Computed values

Within RPBE ΔSCF on r²SCAN+rVV10 geometries, a surface Pd atom (bonded to 2 H and 9 Pd, and to Si of the adsorbate; 0.2 Å above the adsorbate-free surface's top heavy atom) beside reacted SiH4 (split into SiH (on Pd) and 3 × H (on Pd)) on adsorbate-free Pd(111) (0.95 nm⁻² coverage) (remark: its lab check passed, but had no case like this; other products may be lower) is found to have a Pd 3d5/2 binding energy (referenced to the Fermi level, calibrated to one measured line) of 336.11 eV and a Pd 3d5/2 core-level shift with respect to the substrate line of 1.02 eV.